| formula | symmetry | system | method | result |
|---|---|---|---|---|
| Cu1 Te4 Ti2 | I4₁/amd, tetragonal | indium substituting for copper, 1 in 4 | r²SCAN+D3(BJ) | mean density of states in a window of roughly ±0.4 eV centred on E_F 0.488 states/eV per atom; spin polarization around the Fermi energy 78.90 %; total spin moment m_s of the cell 6.029 μ_B; largest atomic spin magnetic moment 0.820 μ_B |
| Cu1 Mg3 Sc4 | P4/mmm, tetragonal | lithium substituting for magnesium (13-fold site), 1 in 12 | r2SCAN | mean density of states in a window of roughly ±0.4 eV centred on E_F 0.917 states/eV per atom |